At the PBE+D3 level, In2AlGaS6 (R3) (remark: doubtful: it includes the strain energy of another functional's geometry) shows an energy of mixing ΔE_mix (reference states: InGaS3 and InAlS3, both in space group R3c) of -0.680 meV per atom.